Simulation summary

| compound | system | theory | remark | initial-state In 1s binding-energy shift (relative to its element's mean in the defect-free film) [eV] | initial-state In 1s binding-energy shift (relative to the same atom without the defect) [eV] |
|---|---|---|---|---|---|
| amorphous ternary oxide containing indium and zinc in a mole ratio of 2 to 1 | In atom (bonded to 6 O; 3.61 Å from the defect) at an O vacancy holding one H (charge +1; as H on metal; the missing O was bonded to 3 In and 1 Zn; nearest metals In at 2.1 Å, Zn at 2.4 Å, In at 2.6 Å, In at 2.7 Å and In at 3.0 Å) | DFT (r2SCAN) | not checked against measurements; a learned potential made the glass; includes a lasting rearrangement of the glass; without the cell's charged background, about 0.2 eV higher per unit of positive charge; with the core hole its sign may differ | -0.07 | 0.28 |
| amorphous ternary oxide containing indium and gallium in a mole ratio of 3 to 1 | In atom (bonded to 6 O; 3.49 Å from the defect) at interstitial H (charge -1; as a hydroxyl; nearest metals In at 2.6 Å, In at 2.6 Å, In at 2.9 Å, In at 3.2 Å and In at 3.5 Å) | DFT (r2SCAN) | not checked against measurements; a learned potential made the glass; metals trap two of the electrons, and in HSE06 such forms are almost never as stable as charge +1; without the cell's charged background, about 0.2 eV higher per unit of positive charge; with the core hole its sign may differ | 0.38 | -0.12 |
| amorphous ternary oxide containing indium and zinc in a mole ratio of 1 to 1 | In atom (bonded to 5 O; 2.65 Å from the defect) at an O vacancy holding two H (charge +2; as one H on metal and a hydroxyl; the missing O was bonded to 3 In; nearest metals In at 1.9 Å, In at 2.3 Å, In at 2.7 Å, Zn at 3.3 Å and Zn at 3.4 Å) | DFT (r2SCAN) | not checked against measurements; a learned potential made the glass; includes a lasting rearrangement of the glass; without the cell's charged background, about 0.2 eV higher per unit of positive charge; with the core hole its sign may differ | 0.36 | 0.02 |
| amorphous ternary oxide containing indium and zinc in a mole ratio of 5 to 1 | In atom (bonded to 5 O; to 6 O without the defect; 3.69 Å from the defect) at interstitial H (charge -1; as H on metal; nearest metals In at 1.7 Å, In at 1.8 Å, In at 2.7 Å, Zn at 3.4 Å and Zn at 3.6 Å) | DFT (r2SCAN) | not checked against measurements; a learned potential made the glass; usually not the lowest form at this charge; without the cell's charged background, about 0.2 eV higher per unit of positive charge; with the core hole its sign may differ | -0.16 | -0.02 |